First-principles data

monoclinic NbWTiVO₈ (No. 8) by GGA-PBE → density of states within about 0.4 eV of the Fermi energy 0.412 states/eV per atom, spin polarization around the Fermi energy 29.25 %, maximum local spin moment 1.509 Bohr magnetons
CoNi3Sn4 (R3) by r²SCAN (remark: doubtful: it includes the strain energy of another functional's geometry) → heat of formation 0.10 eV per atom
orthorhombic Y₃Ni₂Si₃ (No. 63) by GGA-PBE → length of lattice vector a 4.144 Å, lattice constant b 10.16 Å, c 13.87 Å
monoclinic La₂Lu₂N₃F₃ (No. 6), -2% biaxial strain parallel to (001) by MACE-MPA-0 (machine-learned potential) → atomic volume 15.8 Å3/atom
orthorhombic MnZnPd₂ (No. 47), lattice fixed to that of MnCoPd₂ by GGA-PBE → average nearest-neighbor distance 2.689 Å, ⟨d⟩ from the Zn site to its 12 NNs 2.708 Å
cubic perovskite calcium zirconium trioxide, pressurized to 2.5 GPa by PET-OMat-S (machine-learned potential) → longitudinal wave speed c_L in a polycrystal 8.101 km/s, v_t (polycrystal) 4.461 km/s, elastic-constant Debye temperature T_D 615.1 K
trigonal Mn₂NiSSe₂ (No. 156) by r²SCAN (remark: doubtful: it includes the strain energy of another functional's geometry) → heat of formation -0.64 eV per atom
alpha-mercury(I) molybdate, +1.6% uniaxial strain parallel to [001] by r²SCAN+rVV10 → CBM effective mass 0.58 m₀
tetragonal Pb₃Zr₂SnO₉ (No. 99) by GGA-PBEsol → atomic volume 14.2 Å3/atom
trigonal Al₃As₂Sb (No. 156) by PET-MAD-S 1.6 (machine-learned potential) → atomic volume 25.0 Å3/atom
orthorhombic BAlPSb (No. 25) by revPBE → density of states within about 0.2 eV of the Fermi energy 0.287 states/eV per atom, Fermi velocity averaged over the Fermi surface 5.092 10⁵ m/s
orthorhombic V₂RuCoSi₂ (No. 31), strained +1.2% in shear between [010] and [001] by GGA-PBE → average nearest-neighbor distance 2.381 Å, shortest V–neighbor distance in the first coordination shell 2.531 Å, maximum distance from V to its first-shell neighbors 2.891 Å
Ge3Si3N8 (Pm) by GGA-PBE → hole conductivity effective mass (directional harmonic mean) 1.248 m₀
trigonal PdFe (No. 164) by EAM (force field) (remark: without LO-TO splitting) → highest optical phonon frequency at Γ 251 1/cm
trigonal Hf₃S₃Te₂Se (No. 157), +1% uniaxial strain parallel to [112̄0] by PBE+D3(BJ) → mean transverse strain ε_trans -0.177 %
orthorhombic Ag₃LiS₂ (No. 72), -0.75% uniaxial strain parallel to [100] by GGA-PBEsol → length of lattice vector a 6.741 Å, lattice constant b 11.89 Å, c 6.192 Å, crystallographic density D_x 5.283 g/cm^3, average nearest-neighbor distance 2.355 Å, shortest Li–neighbor distance in the first coordination shell 2.419 Å
CsCl-type LiAg by PBE+SOC → density of states within about 0.2 eV of the Fermi energy 0.291 states/eV per atom
cubic Pb₂HfRuO₆ (No. 225), uniaxial ε_[110] = +2.25%, ε_⊥ = 0 by GGA-PBEsol → density of states within about 0.2 eV of the Fermi energy 0.301 states/eV per atom, spin polarization around the Fermi energy -81.82 %, maximum local spin moment 1.362 Bohr magnetons, energy relative to the unstrained structure 5.184 meV atom⁻¹, axial stress under uniaxial loading (tensile positive) 5.861 GPa
monoclinic Ga₅Al₃N₈ (No. 8), +2.4% biaxial strain parallel to (001) by MACE-MPA-0 (machine-learned potential) → energy relative to the unstrained structure 15.92 meV atom⁻¹, average of the two in-plane principal stresses (tension taken as positive) 9.137 GPa
orthorhombic SrMnPt (No. 26) by GGA-PBE → atomic volume 23.0 Å3/atom
rhombohedral La₂NP (No. 166), +1% biaxial strain parallel to (0001) by GGA-PBE → atomic volume 23.1 Å3/atom
tetragonal CoPt₂Ni (No. 119) by SevenNet-l3i5 (machine-learned potential) → incompressibility 236 GPa
rhombohedral LaZrBr₂ (No. 160) by DFT-LDA (remark: doubtful: the average over energy may be far from the value at the Fermi level itself, and can even change the other way) → density of states within about 0.2 eV of the Fermi energy 1.114 states/eV per atom
rhombohedral YGaO₃ (No. 155) by MACE-MPA-0 (machine-learned potential) → elastic stiffness constant C44 53.51 GPa